Computed values

formula & case & theory & remark & result \\
\hline
film of Cu (111) on rutile-type SnO$_2$ (100) & - & r²SCAN+rVV10 & this method failed a lab check: a work of adhesion's change between two substrates & separation work 1.30 J/m^2; work of adhesion (capped at twice the metal surface energy) 1.30 J/m^2; equilibrium wetting angle θ$_{eq}$ 107 deg \\
InGaAs$_2$ with an a-La$_{0.8}$Ti$_{0.2}$O$_{1.6}$ overlayer & - & dielectric-dependent PBE0 & a learned potential made the glass; this method failed its lab check & calculated E$_g$,ins 5.454 eV \\
InAs (110) grown on SrN$_6$ (011) & - & r²SCAN+rVV10 & - & ideal work of separation (W$_{sep}$) 0.57 J/m^2; shortest interfacial contact distance 2.37 Å; interface dipole Δ 0.30 eV \\
C2/m MgV2O6(001) on Cmc21 Zn2PN3(100) & - & r²SCAN+rVV10 with HSE06 band edges & - & valence-band edge of the film above that of the substrate -2.32 eV; conduction-band edge of the film above that of the substrate -2.55 eV \\
film of Au (001) on ζ-Fe2N-type Mo$_2$C (101) & - & r²SCAN+rVV10 & - & interfacial distance 1.78 Å \\
Co$_2$FeAl (110) grown on tetragonal BaTiO$_3$ (110) & - & r²SCAN+rVV10 & this method failed a lab check: work of separation & ideal work of separation (W$_{sep}$) 1.19 J/m^2 \\
In$_{0.6875}$Ga$_{0.3125}$As$_{0.375}$P$_{0.625}$–InP heterointerface, pseudomorphic on InP(001) & - & HSE06 + SOC & - & conduction-band edge of the second layer above that of the first layer 0.119 eV; valence-band edge of the first layer above that of the second layer 0.229 eV; calculated E$_g$(first layer) 1.037 eV; calculated E$_g$(second layer) 1.384 eV \\
Ga$_{0.8125}$Al$_{0.1875}$N–In$_{0.1875}$Al$_{0.5}$Ga$_{0.3125}$N heterointerface, pseudomorphic on GaN(0001) & - & HSE06 + SOC & - & conduction-band edge of the second layer above that of the first layer -0.186 eV; calculated E$_g$(first layer) 3.572 eV; calculated E$_g$(second layer) 3.369 eV \\
ZnFe$_2$O$_4$ (100) grown on Cu$_2$ZnSiTe$_4$ (001) & - & r²SCAN+rVV10 & - & ideal work of separation (W$_{sep}$) 1.13 J/m^2; shortest interfacial contact distance 1.85 Å; interface dipole Δ 1.41 eV \\
Ni in place of Co at the interface of CoSi2(001) on Si(001), sevenfold & 1.69×10¹⁴ per cm² & HSE06 hybrid DFT & an idealized interface; the same calculation in r2SCAN failed its lab check & n-SBH shift relative to the undoped interface -0.02 eV \\
rhombohedral MoS$_2$ (0001) covered by CrB$_4$ (001) & - & r²SCAN+rVV10 with HSE06 band edges & this method failed a lab check: a barrier's change between two metals on one substrate & electron barrier height 0.65 eV; hole barrier height 0.76 eV \\
Mo$_3$B$_2$ (100) grown on BaZnO$_2$ (01$\bar{1}$2) & - & r²SCAN+rVV10 & this method failed a lab check: work of separation & ideal work of separation (W$_{sep}$) 2.63 J/m^2 \\
a-HfO$_2$ with a crystalline Be metal gate, with 7 interfacial O atoms per nm² & - & r²SCAN with HSE06 band edges & a learned potential made the glass; doubtful & hole barrier height 4.58 eV \\
MgAl$_2$Se$_4$ (0001) grown on AlAs (110) & - & r²SCAN+rVV10 & - & ideal work of separation (W$_{sep}$) 0.17 J/m^2; shortest interfacial contact distance 3.58 Å; interface dipole Δ -0.06 eV \\
In in place of Si at the interface of PtSi(110) on Si(111) & 0.65×10¹⁴ per cm² & r2SCAN meta-GGA & an idealized interface; this method failed its lab check & segregation energy relative to bulk silicon -1.99 eV; impurity segregation energy (interface minus bulk PtSi) -0.89 eV; n-SBH shift relative to the undoped interface 0.04 eV \\
Ta$_3$N$_5$ (001) grown on Ca$_2$Ge (011) & - & r²SCAN+rVV10 & - & ideal work of separation (W$_{sep}$) 1.99 J/m^2; shortest interfacial contact distance 2.27 Å; interface dipole Δ 0.79 eV \\
KNbO$_3$–Ba$_{0.5}$Pb$_{0.5}$Sn$_{0.25}$Ti$_{0.75}$O$_3$ heterointerface, pseudomorphic on La$_{0.5}$Y$_{0.5}$ScO$_3$(001) & - & a dielectric-dependent hybrid + SOC & - & valence-band edge of the first layer above that of the second layer -0.391 eV; calculated E$_g$(first layer) 2.888 eV; calculated E$_g$(second layer) 2.884 eV \\
Al$_{0.125}$Ga$_{0.875}$As$_{0.5625}$P$_{0.4375}$–ZnS$_{0.375}$Se$_{0.25}$Te$_{0.375}$ heterointerface, pseudomorphic on Ge(110) & - & HSE06 + SOC & this method failed a lab check: barrier for electrons & conduction-band edge of the second layer above that of the first layer 0.095 eV \\
Ni$_3$Ge–β-Ga$_2$O$_3$ ($\bar{2}$01) interface & - & r2SCAN meta-GGA & - & interface energy 1.71 J/m^2 \\
a-Al$_2$O$_3$ with a crystalline V$_3$NbC$_4$ metal gate & - & r2SCAN meta-GGA & a learned potential made the glass & Φ$_m$ of the separated electrode 4.080 eV; work of separation W$_{sep}$ without relaxation 0.995 J/m^2 \\
MgGeAs$_2$ (110)/MgGeP$_2$ (110) heterojunction & - & HSE06 hybrid DFT & not checked against measurements & valence-band edge of the film above that of the substrate 0.46 eV; conduction-band edge of the film above that of the substrate -0.09 eV \\
Ni(111) on LaScO3(100) (orthorhombic perovskite structure) & - & r²SCAN+rVV10 with HSE06 band edges & - & electron barrier height 2.74 eV \\
hexagonal GaN (11$\bar{2}$0)/La$_3$TaO$_7$ (100) heterojunction & - & r²SCAN+rVV10 with HSE06 band edges & - & valence-band edge of the film above that of the substrate 0.46 eV; conduction-band edge of the film above that of the substrate -1.27 eV \\
P-3m1 Ta2C(01-11) on R-3m KLuS2(10-14) & - & r²SCAN+rVV10 with HSE06 band edges & this method failed a lab check: a barrier's change between two metals on one substrate & electron barrier height 0.82 eV; hole barrier height 2.46 eV \\